DFT results

Ti4AlN3 (space group #194), +0.8% (0001) biaxial strain
functional: PBEsol
strain normal to the (0001) plane: -0.439 %

WRh3 (space group #194), -2% (0001) biaxial strain
functional: PBE
strain normal to the (0001) plane: 1.413 %

HfZr3Nb2N6 (space group #156), +1% (0001) biaxial strain
functional: PBEsol
strain normal to the (0001) plane: -0.899 %

TiMoN2 (space group #174), +1.5% (0001) biaxial strain
functional: PBEsol
strain normal to the (0001) plane: -0.591 %

TiW2NbS8 (space group #156), -1% (0001) biaxial strain
functional: PBE+D3(BJ)
strain normal to the (0001) plane: 0.330 %

rhombohedral graphite (C), -0.75% (0001) biaxial strain
functional: rev-vdW-DF2
strain normal to the (0001) plane: -0.154 %

Hf2MoN3 (space group P-3m1), +2.4% biaxial strain in the (0001) plane
functional: r2SCAN
strain normal to the (0001) plane: -2.564 %

InAlO3 (space group #161), +1% (0001) biaxial strain
functional: PBEsol
strain normal to the (0001) plane: -0.722 %